With r2SCAN, we obtain for interstitial O next to a Si-on-C antisite defect in 4H-silicon carbide (on the quasi-cubic site of C, net spin 1 μB at charge +1 and 0 μB at charge 0) (remark: one charge is never the lowest (negative U); such energies were too low in their lab check) an E_em^vert (e⁻ capture, initial q = +1) of 1.02 eV, an optical ionization energy (vertical) for electron detrapping from charge 0 of 2.43 eV, a classical (Franck-Condon) emission energy for radiative hole capture at charge 0 of 0.18 eV and a vertical photoionization energy for hole emission from charge state +1 of 1.59 eV.
With DD-r²SCAN, we obtain for Na incorporated on the Al sublattice in corundum (alumina) (net spin 3 μB at charge +1 and 2 μB at charge 0) (remark: the spin is unsure; such values missed their lab check) an E_em^vert (e⁻ capture, initial q = +1) of 6.74 eV, an optical ionization energy (vertical) for electron detrapping from charge 0 of 9.86 eV, a classical (Franck-Condon) emission energy for radiative hole capture at charge 0 of 0.29 eV and a vertical photoionization energy for hole emission from charge state +1 of 3.41 eV.
With r2SCAN, we obtain for Tc incorporated on the Ti sublattice in rutile titanium dioxide (net spin 1 μB at charge +2 and 2 μB at charge +1) (remark: depends on the cell's size; the host also self-traps holes; such energies were too low in their lab check) a classical (Franck-Condon) emission energy for radiative hole capture at charge +1 of 0.21 eV and a vertical photoionization energy for hole emission from charge state +2 of 1.66 eV.
With DD-r²SCAN, we obtain for Co on Ga's site in beta-Ga2O3 [C2/m] (on the Ga site with 6 O neighbours at a mean 2.00 Å, net spin 2 μB at charge 0 and 3 μB at charge -1, in a metastable form at charge 0) (remark: a lower electronic state was found; such values missed their lab check) an E_em^vert (e⁻ capture, initial q = 0) of 1.77 eV and an optical ionization energy (vertical) for electron detrapping from charge -1 of 4.17 eV.
With r2SCAN, we obtain for the O self-interstitial in HZO (HfZrO4) [Pc] (net spin 0 μB at charge +2 and 1 μB at charge +1, in a metastable form at charge +1) (remark: one charge is never the lowest (negative U); such energies were too low in their lab check) an E_em^vert (e⁻ capture, initial q = +2) of 0.59 eV.
Calculations on C on Si's site next to Ti on Si's site in beta-Si3N4 [P63/m] (net spin 1 μB at charge +1 and 0 μB at charge 0, in a metastable form at charge 0) with HSE06 (remark: such energies were too low in their lab check) yield an E_em^vert (e⁻ capture, initial q = +1) of 3.69 eV, an optical ionization energy (vertical) for electron detrapping from charge 0 of 5.51 eV, a classical (Franck-Condon) emission energy for radiative hole capture at charge 0 of 0.26 eV and a vertical photoionization energy for hole emission from charge state +1 of 2.08 eV.
With DD-r²SCAN, we obtain for Ge on Al's site next to a vacancy of N in wurtzite AlN [P63mc] (net spin 0 μB at charge -2 and 1 μB at charge -3) (remark: such values missed their lab check) an E_em^vert (e⁻ capture, initial q = -2) of 0.42 eV, an optical ionization energy (vertical) for electron detrapping from charge -3 of 2.31 eV, a classical (Franck-Condon) emission energy for radiative hole capture at charge -3 of 4.34 eV and a vertical photoionization energy for hole emission from charge state -2 of 6.23 eV.
With HISS, we obtain for a B-on-N antisite defect in boron nitride (BN) [F-43m] (net spin 2 μB at charge 0 and 1 μB at charge -1) (remark: the spin is unsure; such values missed their lab check) an E_em^vert (e⁻ capture, initial q = 0) of 2.81 eV, an optical ionization energy (vertical) for electron detrapping from charge -1 of 4.50 eV, a classical (Franck-Condon) emission energy for radiative hole capture at charge -1 of 2.15 eV and a vertical photoionization energy for hole emission from charge state 0 of 3.85 eV.
With r2SCAN, we obtain for Cd incorporated on the Ga sublattice next to Ca incorporated on the Ga sublattice in wurtzite gallium nitride [P63mc] (net spin 1 μB at charge +1 and 0 μB at charge 0) (remark: the spin is unsure; may be a broken-symmetry spin state; one charge would lose its carrier to a band; depends on the cell's size; such energies were too low in their lab check) an E_em^vert (e⁻ capture, initial q = +1) of 2.36 eV.
With r2SCAN, we obtain for Sb incorporated on the La sublattice in A-type lanthanum oxide (net spin 1 μB at charge -1 and 0 μB at charge -2, in a metastable form at charge -2) (remark: one charge is never the lowest (negative U); the host also self-traps holes; such energies were too low in their lab check) a classical (Franck-Condon) emission energy for radiative hole capture at charge -2 of 1.97 eV.
Calculations on a Ga monovacancy in zinc-blende gallium phosphide (net spin 1 μB at charge -2 and 0 μB at charge -3) with HISS (remark: such values missed their lab check) yield an E_em^vert (e⁻ capture, initial q = -2) of 0.77 eV, an optical ionization energy (vertical) for electron detrapping from charge -3 of 1.44 eV, a classical (Franck-Condon) emission energy for radiative hole capture at charge -3 of 1.10 eV and a vertical photoionization energy for hole emission from charge state -2 of 1.77 eV.
With HSE06, we obtain for an O monovacancy next to Mg incorporated on the Hf sublattice in monoclinic hafnium oxide [P21/c] (on the O site with 4 Hf neighbours at a mean 2.20 Å, net spin 1 μB at charge -1 and 0 μB at charge -2, in a metastable form at charge -1) (remark: such energies were too low in their lab check) an E_em^vert (e⁻ capture, initial q = -1) of 0.41 eV and an optical ionization energy (vertical) for electron detrapping from charge -2 of 2.41 eV.
Calculations on a vacancy of C next to interstitial H in C [Fd-3m] (net spin 2 μB at charge -1 and 1 μB at charge -2) with HSE06 (remark: such energies were too low in their lab check) yield an E_em^vert (e⁻ capture, initial q = -1) of 0.72 eV, an optical ionization energy (vertical) for electron detrapping from charge -2 of 1.02 eV, a classical (Franck-Condon) emission energy for radiative hole capture at charge -2 of 4.28 eV and a vertical photoionization energy for hole emission from charge state -1 of 4.57 eV.
Calculations on As on O's site in wurtzite ZnO [P63mc] (net spin 2 μB at charge +1 and 1 μB at charge 0) with HISS (remark: such values missed their lab check) yield an E_em^vert (e⁻ capture, initial q = +1) of 0.88 eV, an optical ionization energy (vertical) for electron detrapping from charge 0 of 2.38 eV, a classical (Franck-Condon) emission energy for radiative hole capture at charge 0 of 1.08 eV and a vertical photoionization energy for hole emission from charge state +1 of 2.59 eV.
With r2SCAN, we obtain for vanadium incorporated on the Y sublattice in cubic yttrium oxide (on the Y site with 6 O neighbours at a mean 2.28 Å, net spin 2 μB at charge 0 and 3 μB at charge -1) (remark: the host also self-traps holes; such energies were too low in their lab check) a classical (Franck-Condon) emission energy for radiative hole capture at charge -1 of 2.27 eV and a vertical photoionization energy for hole emission from charge state 0 of 4.58 eV.